Formula, Space group, Case, Functional, E_vac − E_F [eV]
Ni4Ge3Si, P2_1/m, "(10-2) facet, nonmagnetic calculation", DFT-r2SCAN, 4.96
TaPt, Pmma, (011) surface, DFT-PBEsol, 4.72
ScGe4Te2, R-3m, (0001) facet, DFT-r2SCAN, 5.56
Ag3Hg2Zn2, I4/mmm, (001) facet, DFT-r2SCAN, 4.44